Calculated properties

According to HSE06, phosphorus at the nitrogen position in CaCo2NSi2 (I4/mmm, #139) (1 in 5) (remark: doubtful: it includes the strain energy of another functional's geometry) has a substitutional energy of 2.1 eV.